DFT results

formula; symmetry; method; remark; E_mix (ref. Nb3Se2 and Nb3S2, both I4/mmm) [meV/atom]
orthorhombic Nb6SeS3; No. 38; MACE-MPA-0 (machine-learned potential); doubtful: it includes the strain energy of another functional's geometry; -10.55